Formula & Symmetry & Functional & Remark & E$_{mix}$ (ref. SbScSe$_{2}$Te and SbScS$_{2}$Te, both Cm) [meV per atom] \\
\hline
monoclinic Sb$_{2}$Sc$_{2}$Se$_{3}$STe$_{2}$ & Cm, monoclinic & DFT-LDA & doubtful: it includes the strain energy of another functional's geometry & -8.817 \\